r2SCAN run on Cu₂MgSSe₃Si (Cm, #8) finished: cell volume per atom = 21.0 Å³ per atom
r2SCAN run on B₂Co₂Na (I4/mmm, #139) finished: cell volume per atom = 12.7 Å³ per atom